{"formula": "BiPbFr", "sg": "Imm2", "xc": "HSE12", "calculated E_g^dir [eV]": 1.213}
{"formula": "(010)-oriented GaIn₂P₂Sb surface", "sg": "Cm", "case": "4.2 Å film", "xc": "optB88-vdW", "calculated E_g^dir [eV]": 1.629}
{"formula": "CaAuAs", "sg": "P63mc", "case": "(11-20) surface, 6.6 Å film", "xc": "HISS", "calculated E_g^dir [eV]": 2.273}
{"formula": "Al₂GeTe", "sg": "I4̄2d", "xc": "SCAN", "calculated E_g^dir [eV]": 1.272}
{"formula": "(010)-oriented ordered Sn₀.₂₅Si₀.₂₅Ge₀.₅ surface", "sg": "Pmc2₁", "case": "21.3 Å film, hydrogen-capped", "xc": "optB86b-vdW", "remark": "doubtful: the gap is so narrow that the bands may be crossed or inverted", "calculated E_g^dir [eV]": 0.207}
{"formula": "(001)-oriented La₂Sr₂O₅ surface", "sg": "Cmce", "case": "13.6 Å film", "xc": "HSE06", "calculated E_g^dir [eV]": 3.776}
{"formula": "(010)-oriented SnPbSr₂O₆ surface", "sg": "P2₁/c", "case": "5.9 Å film", "xc": "PBEsol", "calculated E_g^dir [eV]": 1.415}
{"formula": "Cs4KH5", "sg": "R-3m", "xc": "N12-SX", "calculated E_g^dir [eV]": 3.322}
{"formula": "Ga2SnTe", "sg": "I-42d", "case": "(110) surface, 8.7 Å film", "xc": "HISS+SOC", "calculated E_g^dir [eV]": 1.374}
{"formula": "MgZn2P2", "case": "(11-20) film, about 8 Å thick (on the ordered crystal's own axes)", "xc": "HSE06", "calculated E_g^dir [eV]": 1.661}
{"formula": "(101̄0)-oriented Cd₂MgS₃ surface", "sg": "P3̄m1", "case": "9.8 Å film", "xc": "HSE06", "calculated E_g^dir [eV]": 1.528}
{"formula": "ordered BiOBr₀.₅I₀.₅", "sg": "P4mm", "xc": "r2SCAN", "calculated E_g^dir [eV]": 2.320}
{"formula": "(112̄0)-oriented TlY₂CsSe₄ surface", "sg": "P6̄m2", "case": "8.3 Å film", "xc": "HSE06", "calculated E_g^dir [eV]": 2.853}
{"formula": "lanthanum yttrium oxide (LaYO₃)", "sg": "R3̄", "case": "(101̄1) facet, 9.8 Å film", "xc": "r2SCAN", "calculated E_g^dir [eV]": 3.505}
{"formula": "(101̄1)-oriented Ca₂BaP₂ surface", "sg": "P3̄m1", "case": "7.2 Å film", "xc": "HISS", "calculated E_g^dir [eV]": 2.501}
{"formula": "BaSrZnP2", "sg": "Cmc21", "case": "(110) surface, 8.2 Å film", "xc": "HSE06", "calculated E_g^dir [eV]": 1.774}